transition-state theory on HSE06-D3(BJ)//r²SCAN+rVV10 gives the reaction [C6H5O3P]H* + MoCl5 → [C6H5O3P]MoCl4* + HCl at a full inhibitor layer of phenylphosphonic acid (bound by PhPO3H2 + OH* → PC6H6O3* + H2O; 3.4 per nm²) on amorphous SiO2 with 4.1 OH per nm² (1.45 nm² cell, gas at 10 Pa) (remark: not checked against measurements; a chelated product may be lower; from a constrained structure, not a true saddle; one patch of a glass that a learned potential made; the products lie above the transition state; the slab has a lower form; with estimated vibrations) a log₁₀ of the net reaction rate per surface site (s⁻¹) at 250 °C, side reactions ignored of -4.8, a log₁₀ of the net reaction rate per surface site (s⁻¹) at 400 °C, side reactions ignored of -3.4 and a log₁₀ of the net reaction rate per surface site (s⁻¹) at 550 °C, side reactions ignored of -2.5.
LAK ΔSCF on r²SCAN geometries predicts that an O atom (neighbours Ga at 1.80 Å (which has 4 O), Zn at 1.91 Å (2 O), In at 2.12 Å (5 O); 3.22 Å from the defect) at an O vacancy (charge 0; the missing O was bonded to 2 In, 1 Ga and 1 Zn; nearest metals Ga at 1.6 Å, Zn at 1.7 Å, In at 2.5 Å, In at 3.2 Å and Ga at 3.8 Å) in amorphous InGaZnO4 with a low mass density of 5.24 g cm⁻³ (remark: not checked against measurements; a learned potential made the glass) has a ΔBE(O 1s) relative to the O mean in the defect-free film of -0.81 eV.